{"compound": "ZnSbP", "space_group": "No. 76", "method": "r2SCAN", "calculated direct band gap [eV]": 0.87}
{"compound": "Mg(10-11) [P6_3/mmc]/Gd2BiO2(101) [I4/mmm], lattice match 4", "method": "r2SCAN+rVV10", "work of separation (WoS) [J/m2]": 1.21, "closest atomic contact across the interface [Å]": 2.02, "contact potential difference [eV]": 0.165}
{"compound": "KF(100) [Fm-3m] deposited on GaP(110) [F-43m]", "method": "r2SCAN+rVV10 with HSE06 band edges", "valence-band offset (KF minus GaP) [eV]": -5.04, "conduction-band offset (KF minus GaP) [eV]": 1.15}
{"compound": "Fm-3m Cs2SnCl6(110) on Fd-3m Bi2Sn2O7(110)", "method": "r2SCAN+rVV10 with HSE06 band edges", "valence-band offset (Cs2SnCl6 minus Bi2Sn2O7) [eV]": -1.25, "conduction-band offset (Cs2SnCl6 minus Bi2Sn2O7) [eV]": -0.843}
{"compound": "36H-SiC", "space_group": "P3m1", "method": "r2SCAN", "strain ε of the best symmetry-retaining coincidence lattice with GaN(0001) [%]": 3.4, "minimum matching area on GaN(0001) within 2% lattice mismatch [Å²]": 105, "epitaxial strain on GaN(0001) (best simple symmetry-preserving lattice match) [%]": 3.4, "lattice mismatch strain with the GaN(0001) substrate at the best simple match [%]": 3.4}
{"compound": "BiGaO3/NaSbO3, coherently strained to (001)-oriented LaGaO3", "method": "a dielectric-dependent hybrid+SOC", "valence-band offset (BiGaO3 minus NaSbO3) [eV]": 1.70, "calculated energy gap of BiGaO3 [eV]": 3.23, "calculated energy gap of NaSbO3 [eV]": 3.39}
{"compound": "RuO2(110) [P4_2/mnm]/MgF2(110) [P4_2/mnm]", "method": "r2SCAN+rVV10", "remark": "this method failed a lab check: work of separation", "work of separation (WoS) [J/m2]": 1.90}
{"compound": "LaxBi1−xScO3 (x = 0.5)/CaSnO3, coherently strained to (001)-oriented La0.5Bi0.5ScO3", "method": "a dielectric-dependent hybrid+SOC", "remark": "this method failed a lab check: barrier for electrons", "conduction-band offset (CaSnO3 minus La0.5Bi0.5ScO3) [eV]": -0.837}
{"compound": "SrO(100) [Fm-3m]/HfO2(101) [P4_2/nmc], lattice match 4", "method": "r2SCAN+rVV10", "work of separation (WoS) [J/m2]": 0.938, "closest atomic contact across the interface [Å]": 1.93, "interface dipole (ID) [eV]": -1.43}
{"compound": "Fm-3m SnF3(100) on F-43m ScPdSb(100)", "method": "r2SCAN+rVV10 with HSE06 band edges", "valence-band offset (SnF3 minus ScPdSb) [eV]": -3.27, "conduction-band offset (SnF3 minus ScPdSb) [eV]": 0.299}
{"compound": "Sr3Ti2O7(001) [I4/mmm]/ZnGa2O4(100) [Fd-3m]", "method": "r2SCAN+rVV10", "work of separation (WoS) [J/m2]": 1.68, "closest atomic contact across the interface [Å]": 1.92, "interface dipole (ID) [eV]": -4.09}
{"compound": "AlxGa1−xAs (x = 0.0625)/In0.5625Ga0.4375As0.3125P0.6875, coherently strained to (001)-oriented GaAs", "method": "HSE06+SOC", "conduction-band offset (In0.5625Ga0.4375As0.3125P0.6875 minus Al0.0625Ga0.9375As) [eV]": -0.103, "valence-band offset (Al0.0625Ga0.9375As minus In0.5625Ga0.4375As0.3125P0.6875) [eV]": 0.168, "calculated energy gap of Al0.0625Ga0.9375As [eV]": 1.37, "calculated energy gap of In0.5625Ga0.4375As0.3125P0.6875 [eV]": 1.44}